the first transition state in the wet etching of ZrO$_{2}$ by F⁻(aq), modeled as Zr-O bond breaking in the Zr(OH)$_{3}$-OZr(OH)$_{3}$ cluster (2 further explicit waters, etchant at 1 mol/L, a path on which the metal first binds the new group; at this point: Zr-F forms) was studied in B3LYP-D4/C-PCM, where its Zr(central)–O(leaving) bond length equals 1.932 Å, its imaginary frequency (absolute value) equals 87 1/cm, its internuclear distance of the nascent Zr–F bond equals 3.144 Å and its entering group–reaction centre–leaving group angle equals 78 degrees.
the gas-phase reaction of ZrCl$_{4}$ with CH$_{3}$CH(CH$_{3}$)OH to form Zr(CH$_{3}$CH(CH$_{3}$)O)Cl$_{3}$ by proton transfer and HCl elimination was studied in ωB97X-D3(BJ), where its distance between the newly bonded Zr and O atoms in the first product equals 1.86 Å, its Mayer bond order between the newly bonded Zr and O atoms in the first product equals 1.09, its q_Zr (Hirshfeld, product 1) equals 0.68 e, its r(H–Cl) for the bond formed in the second product equals 1.28 Å and its Mayer bond index for the H-Cl bond formed in the second product equals 0.99.